Calculations on the aqueous cleavage of the Ge-Si bond of GeF3-SiH3 (a cluster model of SiGe) by HF (3 further explicit waters, etchant at 1 mol/L, associative path) with r²SCAN-D4/SMD//B3LYP-D4 (remark: this method missed its lab check; ωB97M-V's barriers for Ge and SiGe are far above those from measured etch rates) yield an effective activation Gibbs energy at 25 °C (maximum rise above the lowest preceding minimum, reactants included) of 151.0 kJ mol⁻¹ and a log10 of the pseudo-first-order Eyring rate constant per bond in s⁻¹ at 25 °C and 1 mol/L etchant of -13.7.
Calculations on the aqueous cleavage of the Si-Si bond of Si(BH3⁻)(SiH3)(OH)-SiH3 (a cluster model of silicon with boron) by water (in neat water with 3 additional explicit waters, direct route without adduct formation) with r²SCAN-D4/SMD//B3LYP-D4 (remark: this method missed its lab check) yield an effective activation Gibbs energy at 25 °C (maximum rise above the lowest preceding minimum, reactants included) of 113.3 kJ mol⁻¹ and a log10 of the reaction rate per bond in 1/s from the Eyring equation for pure water at 25 °C of -7.1.